At the r²SCAN level, Sr2RhCu (Amm2) shows a volume per atom of 26.8 Å³/atom.